Calculations on an antipolar o-ZrO₂ (001) film (Pbca, freestanding, 6 cation layers thick) (indices referred to a 10.1 × 5.3 × 5.1 Å cell, clean surfaces, 1 Sr substituting for Zr and 1 O vacancy per 53 Å² surface cell, dopants in the top cation layer) with r2SCAN on r2SCAN+rVV10 geometries (remark: the same calculation in r2SCAN+rVV10 missed its lab check; the doped film is only metastable with the dopants in the middle; includes a rearrangement of a face with the dopants in the middle) yield an E_seg, energy with the dopant at the segregated site minus that with it at the film center of -1.970 eV per Sr.